Simulation summary

formula & symmetry & method & bulk modulus [GPa] \\
\hline
orthorhombic CsTmZnTe$_{3}$ & Cmcm & r2SCAN+rVV10 & 24 \\
triclinic Mn$_{5}$Nb(PO$_{4}$)$_{6}$ & P1 & r2SCAN+U & 116 \\
CsReF8 & P4/nmm & r²SCAN & 16 \\
tetragonal La$_{4}$Cu$_{3}$O$_{4}$Se$_{4}$ & I-42m & r²SCAN & 75 \\
tetragonal TiNi$_{9}$Ge$_{2}$ & P4/mmm & r²SCAN & 214 \\
cubic Li$_{3}$Hg & Fm-3m & r²SCAN & 27 \\
La4RhTe2Se & P2/m & r2SCAN+rVV10 & 61 \\
triclinic ZnInAlTe$_{3}$Se & P1 & r2SCAN+rVV10 & 36 \\